crystal & symmetry & method & D_calc [g/cm3] & cohesive energy E_c [eV atom⁻¹] & N(E_F) [per eV per atom] \\
\hline
Lu₇Pt₁₆Cu₈Be & P4/mmm, No. 123 & DFT (r2SCAN) & 16.13 & 5.73 & 0.124 \\